Q: What does rev-vdW-DF2//r2SCAN+rVV10 give for the reaction O-[C3H9Si]* + Ta(NMe2)5 → O-Ta(NMe2)4* + [C3H9Si]NMe2 (Ta(NMe2)5 = pentakis(dimethylamido)tantalum) at a full inhibitor layer of (dimethylamino)trimethylsilane (bound by SiMe3(NMe2) + H* → SiC3H9* + C2H7N; 2.8 per nm²), less one molecule per cell, on amorphous SiO2 with 4.1 OH per 100 Å² of surface (1.45 nm² cell) (remark: not checked against measurements; one patch of a glass that a learned potential made; the slab has a lower form)?
A: The reaction energy (from the separated reactants to the adsorbed products) is -0.33 eV and the reaction energy (from the separated reactants to the separated products) is 0.15 eV.

Q: What does r2SCAN on HSE06 geometries give for C on O's site next to Si on Hf's site in monoclinic HfO2 in P21/c (charge +3, spin 1/2, on the O site with 3 Hf at a mean 2.08 Å, about C1 symmetry)?
A: The net spin on all the C atoms is 0.56 electrons, the net spin on all the Hf atoms is 0.11 electrons, the net spin on all the O atoms is 0.30 electrons and the net spin on all the Si atoms is 0.02 electrons.

Task: estimate the HSE06-D3(BJ)//r2SCAN+rVV10 with a ωB97M-V cluster correction result for the etch step (*N)2(*NH)SiCl + H2O(g) → (*N)2SiCl(OH)···*NH2 (H2O adding across the Si-N back bond (to *NH)) on NH2/NH-terminated β-Si3N4(0001) (6.0 NH2/nm², 6.0 NH/nm²) (1.50 nm² cell) (remark: not checked against measurements; other bonds change too; the product isn't quite the equation's).
Answer: reaction energy (from the separated reactants to the product) -1.00 eV

Q: What does scalar-relativistic ωB97M-V give for an isolated pair of neutral Na and V atoms (lowest electronic state found, spin-unrestricted) (remark: unlike r2SCAN's)?
A: The net number of unpaired spins (0.9 Å apart) is 0.00.

Task: estimate the PBE0-D3(BJ) result for gaseous YCp2(SH).
Answer: shortest Y-C distance (centre to ligand) 2.604 Å, longest Y-C distance (centre to ligand) 2.623 Å, Y-S distance (centre to ligand) 2.593 Å, intrinsic atomic orbital charge on the central Y 1.19 e and Bader charge on the central Y 1.95 e

Q: What does harmonic transition-state theory on optB88-vdW//rev-vdW-DF2 give for surface decomposition of Al(CH2CHCH2)* to Al* + CH2CHCH2* on the mixed Al/Ni termination of NiAl(110) (remark: the same calculation in rev-vdW-DF2 missed its lab check on barriers; the saddle has no imaginary mode on a rigid slab)?
A: The log10 of the forward rate constant in s⁻¹ (200 °C) is -0.9, the log10 of the forward rate constant in s⁻¹ (300 °C) is 1.3, the log10 of the forward rate constant in s⁻¹ (400 °C) is 2.8 and the log10 of the backward rate constant in s⁻¹ (300 °C, per site at unit coverages) is 9.2.

Q: What does one-shot HSE06 on r2SCAN+rVV10 orbitals and geometries give for a free-standing (100) film of 8 cation layers cut from anatase (I41/amd) TiO2 (bare) (remark: not checked against measurements; the k-mesh can miss a band edge)?
A: The ionisation energy (mean of both faces) is 8.07 eV.

Q: What does r2SCAN+rVV10 give for a perovskite cell of 8 SrZrO3 units with 6 of its strontium atoms replaced by calcium (one quasi-random cell, stress-free, space group P21/m) (remark: not checked against measurements)?
A: The share of O in the valence band edge is 0.95, the share of Zr in the conduction band edge is 0.85 and the share of O in the conduction band edge is 0.08.

Q: What does r2SCAN on r2SCAN+rVV10 geometries give for an unsupported 5-cation-layer ZrO2 (111) slab cleaved from the monoclinic P21/c phase (with 6 H2O taken up on each face per 49 Å² cell) (remark: not checked against measurements)?
A: The energy relative to the bulk monoclinic (P21/c) phase and free H2O at 0 K is -195.2 meV per cation.

Task: estimate the r2SCAN result for zinc oxide in P6_3mc (wurtzite structure, in shear on (0001) along [2-1-10], other stresses relaxed).
Answer: lowest phonon frequency (over a small supercell's wavevectors without the translations, negative if imaginary, at 24.5% shear strain) 1.55 THz

Q: What does r2SCAN+rVV10 give for one Ni atom on free-standing pristine monolayer GaS (remark: not checked against measurements; a trap on the path costs more to leave)?
A: The barrier to pass through the sheet from where it lands is 0.85 eV.

Task: estimate the RPBE//rev-vdW-DF2 result for the reaction MoCp(CO)2(NO)* → MoCp(CO)(NO)* + CO* on Mo(110) precovered with 11.4 H per nm² (1.75 nm² cell) (remark: the barrier may be too high, as the path starts above the reactants' lowest state).
Answer: energy of the transition state relative to the gas-phase reactant -1.35 eV and energy of the transition state less that on the clean surface, both relative to the gas 1.57 eV